TiSi2 (titanium silicide) [Fddd, #70], Rh diffusion via vacancies, Rh substituting for Si with an Si vacancy as the initial state, lowest-energy solute-vacancy complex placing Rh on an Ti site, a < b < c setting; r2SCAN (remark: not checked against measurements; the host rearranges differently round the pair and the lone vacancy); solute-vacancy binding energy (positive if they attract): 1.30 eV
pristine AlN(10-10), surface Al atom (bonded to 3 N, and to C of the adsorbate; level with the adsorbate-free surface's top heavy atom; one of 2 alike) beside adsorbed Pt(MeCp)Me3 (with a ligand detached from its metal), areal coverage of 1.08 per square nanometer; r²SCAN+rVV10 (remark: partly dissociated, with a bond stretched by over 18%); shortest bond length Al-N: 1.79 Å; longest bond length Al-N: 1.91 Å; bond length Al-C (to the adsorbate): 2.14 Å
bare β-Si3N4(0001), F atom (bonded to C; one of 3 alike) of intact adsorbed CF4, coverage 0.67 per nm²; PBEsol ΔSCF on r²SCAN+rVV10 geometries (remark: its lab check passed, but had no case like this; the surface is metastable, as it has a lower form; at best metastable, as a reacted form is lower; less sure, as electrons probably drifted into a level that the hole pulls down); core-level F 1s binding energy (from the vacuum level of the adsorbate-free surface, calibrated to one measured line): 695.68 eV
hexagonal GaN, complex of Cd incorporated on the Ga sublattice and Zn incorporated on the Ga sublattice, lowest formation energy configuration for each q; r2SCAN (remark: not checked against measurements); relaxation volume (charge 0): 9.2 Å³; slope of the formation energy with tensile biaxial strain in the (001) plane (charge 0): -104 meV/%; slope of the formation energy with tensile strain under uniaxial stress along [100] (charge 0, minimum over orientations): -42 meV/%; slope of the formation energy with tensile strain under uniaxial stress along [100] (charge 0, maximum over orientations): -27 meV/%
MgO (magnesium oxide) [Fm-3m, #225], Fe diffusing interstitially, path: the lowest for long-range travel, charge 0; PBEsol (remark: a rival form or path lies close; not checked against measurements); migration volume (positive if pressure raises the barrier): -1.4 Å³
uncoated wurtzite-phase ZnO (10-10), ordered monolayer of the sulfonic acid C10H5F17O3S (R-SO3H → RSO3* + H*, R = 1H,1H,2H,2H-perfluorodecyl, H* on a surface anion), grafting density 2.39 molecules/nm², 2 per simulation cell; rev-vdW-DF2; number of gauche bonds in the tails: 0 per cell; mean number of bonds to the surface: 2 per molecule; mean bond length from the molecule's O to the surface's Zn: 2.03 Å
amorphous HfO2 with 6.7 F per nm², Cl atom (bonded to B, and to Hf of the surface; Cl-B 1.87 Å, Cl-surface Hf 3.00 Å) of intact adsorbed BCl3, coverage 0.84 per nm²; HSE06 ΔSCF on r²SCAN+rVV10 geometries (remark: its lab check passed, but had no case like this; one small patch, and a learned potential made the glass; the surface is metastable, as it has a lower form); core-level Cl 2p3/2 binding energy (from the vacuum level of the adsorbate-free surface, calibrated to one measured line): 204.83 eV
amorphous InGaZnO4 with 6.9 OH per nm², band of the O-H stretch of weakly hydrogen-bonded OH bonded to Ga (one mode per cell) at the reacting site before the step O-H* + AlMe3 → O-AlMe2* + CH4, 1.2 nm² cell; r²SCAN+rVV10 (remark: such values missed their lab check in r2SCAN+rVV10; one small patch, and a learned potential made the glass); harmonic wavenumber: 3688 cm-1; harmonic wavenumber with D in place of H: 2685 cm-1
α-cristobalite SiO2(101) with 2.4 OSiMe3 and 2.4 OH per nm², C atom (in a molecule with no bond to the surface; bonded to 3 H and C; one of 6 alike) of intact adsorbed W(NtBu)2(NMe2)2, coverage 0.61 per nm²; PBEsol ΔSCF on r²SCAN+rVV10 geometries (remark: not checked against measurements; one of several forms of this termination); core-level C 1s binding-energy shift (relative to C bonded to 3 H and C in gaseous W(NtBu)2(NMe2)2): -0.66 eV
hydroxylated (0001) surface of α-Al2O3 at a bridging OH coverage of 15.3 nm⁻², band of the bend of OH bonded to two Al (the 6th highest in wavenumber of 7 such; 3 modes per cell) at the reacting site before the step O-H* + (O)2MoF4* → (O)3MoF3* + HF (earlier: MoF6 binds at O-H and loses F as HF, then the grafted group loses F as HF to another O-H), simulation cell of 1.4 nm²; r²SCAN+rVV10 (remark: such values missed their lab check in r2SCAN+rVV10; less sure, as it couples to atoms that were held); harmonic wavenumber (intensity-weighted mean): 693 cm-1
H-terminated Si0.5Ge0.5(100)-(2×1) with one H per dimer atom, reaction Si-H* + Si2Cl6 → Si-Si(SiCl3)Cl2* + HCl (ligand exchange on a hydrogen-ended surface; SiCl3 = trichlorosilyl), surface supercell of 1.22 nm²; transition-state theory on RPBE//r²SCAN+rVV10 (remark: not checked against measurements; one random arrangement of the alloy); log10 of the rate of crossing the barrier in s⁻¹ (from the gas at 1 Torr, per free site, 100 °C): -35.8; log10 of the rate of crossing the barrier in s⁻¹ (from the gas at 1 Torr, per free site, 200 °C): -28.1; log10 of the rate of crossing the barrier in s⁻¹ (from the gas at 1 Torr, per free site, 300 °C): -23.0; log10 of the rate of crossing the barrier in s⁻¹ (from the gas at 1 Torr, per free site, 400 °C): -19.4
InP (indium phosphide) [F-43m, #216], Cu interstitial at the P-core 90° Shockley partial dislocation, Burgers vector 1/6⟨112⟩, line along ⟨110⟩, glide plane (111), core structure: glide set, with the double-period reconstruction, one defect per 16.7 Å of line; r2SCAN; distance from Cu to its nearest atom (in the bulk, charge +1): 2.38 Å; Löwdin charge of Cu (in the bulk, charge +1): 0.81 e